* Ti₁₃Mo₄Pt₁₅N₆ (titanium molybdenum platinum nitride) (Pm3̄m), (111) facet: DFT (r2SCAN) surface formation energy 2.1 J m-2
* V₂GaC MAX phase, (101̄1) facet: DFT (r2SCAN) surface formation energy 2.3 J m-2
* TlVMoO₆ (thallium vanadium molybdenum oxide) (P1̄), (101̄) facet: DFT-PBEsol surface formation energy 0.3 J m-2
* intermetallic Tc₂MnPd₃ (P6̄2m), (112̄0) facet: DFT (r2SCAN) surface formation energy 1.9 J m-2